Computed values

compound; space group; system; method; remark; result
Pd₄NiAlP; P4/mmm; Niᵢ× center, 28-atom host supercell; MS0; -; mean density of states in a window of roughly ±0.4 eV centred on EF 0.381 states/eV per atom
Mg₂RhAu; Fm-3m; Rh_Mg× center, 32-atom host supercell; r2SCAN+SOC; -; mean density of states in a window of roughly ±0.4 eV centred on EF 0.483 states/eV per atom
Ta₂CrB₆; P6/mmm; -; r2SCAN meta-GGA; -; "mean density of states in a window of roughly ±0.4 eV centred on EF 0.228 states/eV per atom; spin polarization P close to the Fermi level 3.77 %; maximum site-projected spin moment 2.649 μ_B"
ZrIn₂Al; I4/mmm; -; HSE06 hybrid DFT; -; mean density of states in a window of roughly ±0.4 eV centred on EF 0.272 states/eV per atom
ZrAu₆Ag; C2/m; V_Ag× center, 32-atom host supercell; DFT-LDA; -; mean density of states in a window of roughly ±0.4 eV centred on EF 0.421 states/eV per atom
Ti₃CrAl₂C₂; P3m1; Sc_Ti center (site 3 of 3), site fraction 1/12; HSE06 hybrid DFT; -; mean density of states in a window of roughly ±0.4 eV centred on EF 0.319 states/eV per atom
ScHfPd₆; P4/mmm; -; r2SCAN+rVV10; doubtful; mean density of states in a window of roughly ±0.4 eV centred on EF 0.313 states/eV per atom
BaAu2SnSb; I-4m2; neutral Sb-on-Sn antisite, 25-atom cell; DFT (PBEsol); -; mean density of states in a window of roughly ±0.4 eV centred on EF 0.400 states/eV per atom
Ta₂NbWSe₈; Pmm2; -; r2SCAN+rVV10; -; mean density of states in a window of roughly ±0.4 eV centred on EF 0.529 states/eV per atom
TiMo₃S₇Se; Pm; -; HSE06+D3(BJ); -; mean density of states in a window of roughly ±0.4 eV centred on EF 0.182 states/eV per atom
Ta₂Ru₃Co₃; Pmm2; -; r2SCAN meta-GGA; -; mean density of states in a window of roughly ±0.4 eV centred on EF 1.045 states/eV per atom
Ti₂W₃N₅; P-6m2; -; r2SCAN meta-GGA; -; mean density of states in a window of roughly ±0.4 eV centred on EF 0.284 states/eV per atom
NbVW₂; F-43m; v_V× center, 32-atom host supercell; TM; -; mean density of states in a window of roughly ±0.4 eV centred on EF 0.839 states/eV per atom
ScIr₃B₂; P6/mmm; Mg_Sc center, dopant: Mg, 16.7%; DFT (PBEsol); doubtful: the cell's symmetry or starting geometry may have kept it from a lower structure; mean density of states in a window of roughly ±0.4 eV centred on EF 0.302 states/eV per atom
MnAl; Pm-3m; Be substituting for Mn, 12.5% Be; DFT (PBEsol); -; "mean density of states in a window of roughly ±0.4 eV centred on EF 0.893 states/eV per atom; spin polarization P close to the Fermi level -63.36 %; net spin magnetisation per cell 12.65 μ_B; maximum site-projected spin moment 2.321 μ_B"
Y2Fe2Ga; P2/m; -; r2SCAN meta-GGA; -; mean density of states in a window of roughly ±0.4 eV centred on EF 0.819 states/eV per atom
Sc2NbZn; P4/mmm; Mo substituting for Nb, 1 in 8; DFT (PBEsol); doubtful: the average over energy may be far from the value at the Fermi level itself, and can even change the other way; mean density of states in a window of roughly ±0.4 eV centred on EF 0.937 states/eV per atom
Fe3CoSi4; R3; -; DFT (PBEsol); -; "mean density of states in a window of roughly ±0.4 eV centred on EF 0.780 states/eV per atom; spin polarization P close to the Fermi level -2.67 %; maximum site-projected spin moment 0.488 μ_B"
L12 Pt₃Sn; Pm-3m; Be_Sn center, site fraction 1/8; r2SCAN+SOC; -; mean density of states in a window of roughly ±0.4 eV centred on EF 0.385 states/eV per atom
AuInBi; P3m1; Zn substituting for In (site 1 of 3), 1 in 12; HSE06 hybrid DFT; -; mean density of states in a window of roughly ±0.4 eV centred on EF 0.343 states/eV per atom
ordered Ta₀.₅Nb₀.₅WSe₄; P3m1; V_Se× center (site 1 of 8), 36-atom host supercell; HSE06 hybrid DFT; -; mean density of states in a window of roughly ±0.4 eV centred on EF 0.250 states/eV per atom
Nb3Ru4Al; P4/mmm; -; HSE06 hybrid DFT; -; mean density of states in a window of roughly ±0.4 eV centred on EF 0.475 states/eV per atom
Ir₂CoZn; Cm; Al_Zn center, site fraction 1/9; r2SCAN meta-GGA; -; "mean density of states in a window of roughly ±0.4 eV centred on EF 0.697 states/eV per atom; spin polarization P close to the Fermi level -38.06 %; net spin magnetisation per cell 25.12 μ_B; maximum site-projected spin moment 2.123 μ_B"
USb; Fm-3m; neutral Sb interstitial, 32-atom cell; optB88-vdW; -; "mean density of states in a window of roughly ±0.4 eV centred on EF 2.689 states/eV per atom; spin polarization P close to the Fermi level 81.35 %; net spin magnetisation per cell 41.46 μ_B; maximum site-projected spin moment 2.403 μ_B"